Calculated properties

We ran r2SCAN with HSE06 band edges on an AlAu/a-SiO2 gate stack (remark: a learned potential made the glass; doubtful) and found that its hole barrier is 5.07 eV. When the a-Al0.5Ta0.5O1.22N0.52/4H-SiC interface is calculated with r2SCAN with hybrid band edges (remark: a learned potential made the glass), the hole barrier is 1.48 eV. We ran r2SCAN with hybrid band edges on the a-Si0.6Sc0.4O1.8/4H-SiC interface (remark: a learned potential made the glass) and found that its hole barrier is 2.70 eV. We ran r2SCAN with HSE06 band edges on an Al3Co/a-HfSiO4 gate stack (remark: a learned potential made the glass; doubtful) and found that its hole barrier is 4.75 eV. We ran r2SCAN with HSE06 band edges on a Hf3Sn/a-ZrO2 gate stack (remark: a learned potential made the glass; doubtful) and found that its hole barrier is 4.19 eV. We ran r2SCAN with HSE06 band edges on a Nb3Pd/a-SiO2 gate stack (remark: a learned potential made the glass; doubtful) and found that its hole barrier is 4.94 eV. When a MoNb/a-SiO2 gate stack is calculated with r2SCAN with HSE06 band edges (remark: a learned potential made the glass; doubtful), the hole barrier is 5.30 eV. We ran r2SCAN with HSE06 band edges on an Ir3Rh/a-SiO2 gate stack (remark: a learned potential made the glass; doubtful) and found that its hole barrier is 4.41 eV. We ran r2SCAN with HSE06 band edges on a Tc/a-HfSiO4 gate stack (remark: a learned potential made the glass; doubtful) and found that its hole barrier is 4.52 eV. When a Co3Ir/a-Al2O3 gate stack is calculated with r2SCAN with HSE06 band edges (remark: a learned potential made the glass; doubtful), the hole barrier is 3.61 eV. When Pt3Si on amorphous Al2O3 is calculated with r2SCAN with HSE06 band edges (remark: a learned potential made the glass; doubtful), the hole barrier is 3.32 eV. We ran r2SCAN+rVV10 with HSE06 band edges on the PdSi(101)/PbTe(100) contact (remark: this method failed a lab check: a barrier's change between two metals on one substrate) and found that its hole barrier is 0.561 eV. We ran r2SCAN with HSE06 band edges on a PtTi/a-Al2O3 gate stack (remark: a learned potential made the glass; doubtful) and found that its hole barrier is 4.39 eV. We ran r2SCAN with hybrid band edges on the a-Mg0.8Si0.2O1.2/GaN interface (remark: a learned potential made the glass) and found that its hole barrier is 1.60 eV. We ran r2SCAN with HSE06 band edges on an AuSi/a-HfO2 gate stack (remark: a learned potential made the glass; doubtful) and found that its hole barrier is 4.05 eV. When amorphous Si0.8Ca0.2O1.8 on 4H-SiC is calculated with r2SCAN with hybrid band edges (remark: a learned potential made the glass), the hole barrier is 2.57 eV. We ran r2SCAN with HSE06 band edges on an Au3Sn/a-Al2O3 gate stack (remark: a learned potential made the glass; doubtful) and found that its hole barrier is 3.82 eV. We ran r2SCAN with HSE06 band edges on a Mn3Co/a-HfO2 gate stack (remark: a learned potential made the glass; doubtful) and found that its hole barrier is 3.72 eV. We ran r2SCAN with HSE06 band edges on a Ga/a-SiO2 gate stack (remark: a learned potential made the glass; doubtful) and found that its hole barrier is 5.04 eV. When amorphous B2O3 on GaN is calculated with r2SCAN with hybrid band edges (remark: a learned potential made the glass), the hole barrier is 2.54 eV. We ran r2SCAN with hybrid band edges on the a-Sc0.9Ta0.1O1.6/4H-SiC interface (remark: a learned potential made the glass) and found that its hole barrier is 2.19 eV. We ran r2SCAN with HSE06 band edges on a BaMo/a-HfO2 gate stack (remark: a learned potential made the glass; doubtful) and found that its hole barrier is 4.56 eV. We ran r2SCAN with HSE06 band edges on an AlTi/a-ZrO2 gate stack (remark: a learned potential made the glass; doubtful) and found that its hole barrier is 4.13 eV. When HfTa on amorphous ZrO2 is calculated with r2SCAN with HSE06 band edges (remark: a learned potential made the glass; doubtful), the hole barrier is 4.22 eV.